DFT results

Q: What does r2SCAN+rVV10 on rev-vdW-DF2 geometries give for an ordered monolayer of the carboxylic acid C12H25NO2 (R-COOH → RCOO* + H*, R = 11-aminoundecyl, H* on a surface anion) on bare (001) surface of the monoclinic polymorph of HfO2 (3.79 molecules per nm², 1 per cell) (remark: not checked against measurements; the surface may rebuild to a lower form; includes a rearrangement of the surface)?
A: The reaction energy per molecule (from the uncoated surface and the gas, negative if favourable) is -3.66 eV.

Q: What does r2SCAN meta-GGA give for Sn replacing In near the interface of an amorphous Al2O3 layer on amorphous In3GaZn2O8 (6.6 Å into the amorphous In3GaZn2O8 from interface 1, at a site bonded to 6 O) (remark: one site in one model; shallow levels aren't counted)?
A: The stable charge across the gap of amorphous In3GaZn2O8 is 1 e.

Task: estimate the ωB97M-V/SMD//B3LYP-D4 result for neutral aqueous hydrolysis of SiH2(GeH3)–OH (a cluster mimicking SiGe) at the Si–O bond (3 further explicit waters, in pure water, associative path) (remark: this method missed its lab check).
Answer: Gibbs energy of the reactant complex relative to the separated reactants (25 °C) 15.6 kJ/mol, Gibbs energy of the intermediate relative to the separated reactants (adduct, 25 °C) 93.5 kJ/mol and Gibbs energy of the product complex relative to the separated reactants (25 °C) 14.7 kJ/mol

Task: estimate the rev-vdW-DF2//r2SCAN+rVV10 result for BCl3 on amorphous Si3N4 with fluorine at 4.3 per nm² and NH at 4.3 per nm² (coverage 0.86 per nm², intact) (remark: not checked against measurements; one small patch, and a learned potential made the glass; the surface is metastable, as it has a lower form).
Answer: adsorption energy (negative if bound) -0.92 eV

Q: What does HSE06 on r2SCAN geometries give for the O atom (of those within 4 Å) whose 1s level changes most at interstitial H (charge -1) in amorphous oxide with a metal composition of In:Ga:Zn = 1:2:1 (remark: such values missed their lab check; a learned potential made the glass; most sites include a lasting rearrangement of the glass; most sites probably have a lower form)?
A: The size of the quadrupole coupling C_Q of ¹⁷O (mean over 31 sites) is 4.19 MHz, the size of the quadrupole coupling C_Q of ¹⁷O (lowest of 31 sites) is 2.33 MHz, the size of the quadrupole coupling C_Q of ¹⁷O (highest of 31 sites) is 6.78 MHz, the scatter (1σ) of the size of the quadrupole coupling C_Q of ¹⁷O (over 31 sites) is 1.16 MHz, the size of the quadrupole coupling C_Q of ¹⁷O (mean over the 6 sites where it's bonded to 2 Ga and 1 Zn) is 5.11 MHz and the size of the quadrupole coupling C_Q of ¹⁷O (mean over the 4 sites where it's bonded to 1 In and 2 Ga) is 4.41 MHz.

Q: What does PBE0-D3(BJ)/SMD//B3LYP-D4 give for the aqueous cleavage of the Ge-Ge bond of Ge(OH)2-Ge on an edge of a ten-atom cage cut from germanium and capped with H, as on a (100) face (a cluster model of germanium) by HF2⁻ (3 further explicit waters, etchant at 1 mol/L, associative path) (remark: this method missed its lab check)?
A: The Gibbs energy of the product complex relative to the separated reactants (25 °C) is 36.4 kJ/mol.

Q: What does RPBE//r2SCAN+rVV10 give for the reaction O-SiHCl2* + H2 → O-SiH2Cl* + HCl (co-reactant's ligand exchange; following O-H* + SiHCl3 → O-SiHCl2* + HCl; the grafted Si is bonded to one O of the surface) on OH-terminated α-cristobalite SiO2(101) with 4.9 OH nm⁻² as single silanols (1.63 nm² cell) (remark: r2SCAN+rVV10 missed its lab check on barriers)?
A: The activation barrier (from the adsorbed state) is 2.14 eV, the transition-state energy (relative to the separated reactants) is 2.16 eV and the reverse barrier (from the adsorbed products) is 1.19 eV.

Q: What does PBEsol at r2SCAN's lattice give for Ca on Zr's site next to Si on Zr's site in monoclinic ZrO2 (P21/c) (charge -2, C1 symmetry, local vibrational mode: the highest of 3, mainly a stretch of O-Si) (remark: its lab check passed, but had no case like this)?
A: The harmonic wavenumber is 946 cm-1.

Task: estimate the HSE06 hybrid DFT result for an interstitial Pd atom (Pd_i) in rutile GeO2 (remark: a lower state may be missing; less sure for a partly filled d or f shell; the host's gap may be too narrow; this method missed its lab check).
Answer: transition level above valence band (+4/+3) 0.55 eV, transition level below conduction band (+4/+3) 3.23 eV, transition level above valence band (+3/+2) 1.59 eV, transition level below conduction band (+3/+2) 2.18 eV, transition level above valence band (+2/+1) 2.61 eV and transition level below conduction band (+2/+1) 1.16 eV

Task: estimate the RPBE//rev-vdW-DF2 result for Ir(CO)2* on Ir(100) (remark: the same calculation in rev-vdW-DF2 missed its lab check).
Answer: formation energy (against Ir(s), CH4(g), H2O(g) and H2(g)) 2.54 eV

Task: estimate the PBEsol ΔSCF on r2SCAN+rVV10 geometries result for a surface Al atom (bonded to 3 N, and to N of the adsorbate; 0.1 Å above the adsorbate-free surface's top heavy atom; one of 2 alike) beside intact adsorbed Hf(NEtMe)4 on AlN(10-10) (clean surface) (coverage 0.59 per nm²) (remark: its lab check passed, but had no case like this; partly dissociated, with a bond stretched by over 18%; its calibration, in a metal, may not carry over; at best metastable, as a reacted form is lower).
Answer: core-level Al 2p3/2 binding energy (from the vacuum level of the adsorbate-free surface, calibrated to one measured line) 77.31 eV

Task: estimate the HSE06 on r2SCAN+rVV10 geometries result for wurtzite GaN with 16.7% Zn and 16.7% Ti on the cation sublattice ((0001) film at -2% biaxial strain, one quasi-random Ga32Zn8Ti8N48 cell, uniform polarization reversal through the layered hexagonal structure) (remark: not checked against measurements).
Answer: switching barrier 519.4 meV per formula unit

Q: What does r2SCAN ΔSCF give for a metal with a share of the trapped electrons at an O vacancy holding one H (charge -1; with two electrons trapped on metals) in amorphous oxide with a metal composition of In:Ga:Zn = 1:1:2 (remark: not checked against measurements; a learned potential made the glass; most sites may ionize in a larger cell; some sites include a lasting rearrangement of the glass; most sites are probably less stable than at charge +1)?
A: The scatter (1σ) of the core-level Zn 2p binding-energy shift (over 14 sites where that is Zn) is 0.27 eV.

Task: estimate the r2SCAN meta-GGA result for an O atom (bonded to 4 In; 2.75 Å from the defect) at an O vacancy holding one H (charge +1; as H on metal; the missing O was bonded to 4 In; nearest metals In at 1.9 Å, In at 2.1 Å, In at 2.4 Å, In at 2.6 Å and In at 3.3 Å) in a-In-Zn-O (cation ratio In:Zn = 2:1) (remark: such values missed their lab check; a learned potential made the glass).
Answer: quadrupole coupling C_Q of ¹⁷O -2.22 MHz and field-gradient asymmetry η 0.76

Task: estimate the r2SCAN+rVV10 result for H-saturated 4H-SiC(000-1) (one H on each topmost C) after 6.1 HF/nm² of adsorption (0.98 nm² cell) (remark: a rebuilt layer, which a real surface needn't reach; on the hexagonally stacked one of this polytype's two terraces).
Answer: mean Bader charge (added F bonded to 1 Si) -0.87 e and mean F-Si bond length (added F bonded to 1 Si) 1.580 Å

Task: estimate the ωB97X-D3(BJ) result for the gas-phase ligand exchange SiH(N(CH3)2)3 + Zn(C2H5)2 → SiH(CH2CH3)(N(CH3)2)2 + Zn(N(CH3)2)(C2H5).
Answer: Si-C distance (new bond in the first product) 1.87 Å, Si-C Mayer bond order (new bond in the first product) 1.07, Hirshfeld charge on the Si in the first product 0.40 e, Zn-N distance (new bond in the second product) 1.82 Å, Zn-N Mayer bond order (new bond in the second product) 0.98 and Hirshfeld charge on the Zn in the second product 0.50 e